Calculated properties

MS-B86bl predicts that the Sr2P(11-20) surface (R-3m) (8.8 Å slab) (remark: doubtful: the gap is so narrow that the bands may be crossed or inverted) has a computed band gap of 0.07 eV. LDA predicts that the Sc2Sb(101) surface (P4/nmm) (3.7 Å slab) has a computed band gap of 0.00 eV. SCAN+rVV10 gives the RaTe(110) surface (Fm-3m) (12.6 Å slab) a computed band gap of 1.64 eV. HSE06 gives the VMo(110) surface (Fd-3m) (4.3 Å slab) a computed band gap of 0.00 eV.